Computed values

trisilylamine adsorbed on hydroxylated bixbyite In2O3(111), with 3.4 bridging OH per nm², molecularly adsorbed at 0.56 per nm² / r2SCAN+rVV10 (remark: at best metastable, as a reacted form is lower in r2SCAN+rVV10; a bond of the surface opens) / shortest N-In bond length between adsorbate and surface: 2.36 Å / shortest H-In bond length between adsorbate and surface: 1.94 Å / shortest Si-O bond length between adsorbate and surface: 1.72 Å / largest change in Si-H bond length on adsorption: 0.191 Å / largest change in Si-N bond length on adsorption: 0.096 Å